First-principles data

[PBE0-D3(BJ)//ωB97X-D3(BJ)] gas-phase dissociation AsH2(NEt2) → AsH(NEt2) + H (remark: not checked against measurements): bond dissociation energy (BDE) at 0 K = 2.69 eV
[hybrid DFT (HSE06)] HfO2 [Pca21, no. 29], substitutional carbon on the oxygen site (C_O), lowest formation energy configuration for each q (remark: the supercell may bias an open shell's anisotropy; a charge isn't stable at this strain; not checked against measurements): CTL (-1/-2) referenced to the valence band edge, cell volume changed hydrostatically by +1.5% = 3.034 eV, Fermi level above E_V at which the stable charge state changes between -1 and -2, with +2% biaxial strain in the (001) plane = 3.189 eV
[PBE0-D3(BJ)/SMD//B3LYP-D4] the aqueous cleavage of the In-N bond of In(OH)2(H2O)-NHIn(OH)2(H2O) (a cluster model of InN) by OH⁻, 3 further explicit waters, etchant at 1 mol/L, hydrolysis (remark: this method missed its lab check; includes the metal's uptake of water; the metal may hold too few waters; forms with a further bridge, which can be much lower, were left out): ΔG(separated reactants → reactant complex) at 25 °C = -39.5 kJ mol⁻¹, transition-state Gibbs energy with respect to the separated reactants (In–N scission, 25 °C) = 10.5 kJ mol⁻¹, free energy of the product complex with respect to the isolated reactants at 25 °C = -42.0 kJ mol⁻¹
[DFT (r2SCAN)] amorphous InGaZnO4 cooled from the melt at 270 K/ps, O atom (bonded to 2 Ga and 1 Zn; 2.93 Å from the defect) at interstitial H (charge +1; as a hydroxyl; nearest metals Ga at 2.5 Å, Zn at 2.5 Å, Ga at 2.7 Å, Ga at 3.4 Å and In at 3.4 Å) (remark: not checked against measurements; a learned potential made the glass; without the cell's charged background, about 0.2 eV higher per unit of positive charge; with the core hole its sign may differ): initial-state O 1s core-level shift (CLS) from the mean O binding energy in the defect-free film = 0.04 eV, O 1s binding energy shift in the initial-state approximation, relative to the same atom without the defect = 0.12 eV
[PBE0-D3(BJ)//ωB97X-D3(BJ)] gas-phase dissociative electron attachment e⁻ + TiF4(NCMe) → TiF3(NCMe) + F⁻, NCMe: acetonitrile (remark: not checked against measurements): thermodynamic threshold (T = 0 K) = 2.01 eV
[harmonic transition-state theory on rev-vdW-DF2] the reaction Al(CH3)I2* → Al(CH3)I* + I* on Al-terminated γ-TiAl(110) (remark: this method missed its lab check on barriers): log10 of the forward rate constant in s⁻¹ at 200 °C = 12.1, log10 of the forward rate constant in s⁻¹ at 300 °C = 12.1, log10 of the forward rate constant in s⁻¹ at 400 °C = 12.1, log10 of the reverse rate constant in s⁻¹ at 300 °C, per site at unit coverages = 11.9, base-10 logarithm of the reactive sticking coefficient at 300 °C = 0.0
[PBEsol + Landauer transport] asymmetric 33.6° grain boundary (-2 -13 5)/(-3 -3 2) (Σ33) in CsCl-type NiAl (remark: the same calculation in r2SCAN missed its lab check on pure metals' clean boundaries): specific resistance = 0.880 fΩ m², average probability that an electron coming from the (-2 -13 5) grain is reflected = 46.5 %, average probability that an electron coming from the (-3 -3 2) grain is reflected = 49.3 %, ballistic Landauer conductance per unit area = 0.5442 ×10¹⁵ S/m²
[DFT (r2SCAN)] α-Si3N4, substitutional silver on the silicon site (Ag_Si), Wyckoff position 6c, coordinated by 4 N at an average distance of 1.74 Å (remark: this charge state isn't settled): nearest-neighbour Ag–N distance, charge state +1 = 1.96 Å, Ag off-site displacement, q = +1 = 0.25 Å, nearest-neighbour Ag–N distance, charge state 0 = 1.99 Å, Ag off-site displacement, q = 0 = 0.29 Å, nearest-neighbour Ag–N distance, charge state -1 = 1.99 Å, Ag off-site displacement, q = -1 = 0.22 Å
[LAK on r²SCAN geometries] amorphous In-Ga-Zn-O (In:Ga:Zn = 3:2:1), Ga atom (bonded to 4 O; 3.41 Å from the defect) at an O vacancy (charge 0; the missing O was bonded to 2 In and 1 Ga; nearest metals In at 1.8 Å, In at 2.3 Å, Ga at 2.6 Å, Ga at 3.0 Å and Ga at 3.3 Å) (remark: such values missed their lab check; a learned potential made the glass; it may ionize in a larger cell; the sign means little, as η is near 1): NQCC C_Q for Ga-71 = -9.2 MHz
[rev-vdW-DF2] the reaction Ti(N(CH3)2)4* → Ti(N(CH3)2)3* + N(CH3)2* on Si-terminated C54-TiSi2(111) (remark: this method puts whole depositions too far uphill): ΔE_rxn (species adsorbed separately) = -0.41 eV
[PBEsol on rescaled r²SCAN geometries] Mo [Im-3m, no. 229], self-supporting film (orientation (100), thickness 0.63 nm), 4 atomic planes, ordered array of 10.1 H adatoms per nm² on the upper surface: electronic density of states D(E_F) per atom of the conducting material = 1.10 states/(eV atom)
[LAK on r²SCAN geometries] amorphous Ga-Zn-O with Ga:Zn = 1:1, Ga atom (bonded to 4 O at 1.81 to 1.92 Å), no defects, quench #1 (remark: such values missed their lab check; a learned potential made the glass): NQCC C_Q for Ga-71 = -19.8 MHz